| crystal | system | theory | remark | preferred charge state for a Fermi level at the valence band top of amorphous HfO2 [e] | equilibrium defect charge in the n-type limit, E_F = E_C of amorphous HfO2 [e] |
|---|---|---|---|---|---|
| V_O–N complex near the a-HfO2/a-Al2O3 interface | 0.1 Å into the amorphous Al2O3 from interface 1 | r²SCAN | one site in one model; shallow levels aren't counted; the defect moves or rebonds away from this site; includes a wider rearrangement of the stack; its depth differs with its charge | 4 | -1 |
| Si on Hf's site near the interface of amorphous HfO2 on amorphous SiO2 | 0.3 Å into the amorphous HfO2 from interface 2, at a site bonded to 7 O | r²SCAN | one site in one model; shallow levels aren't counted | 2 | -2 |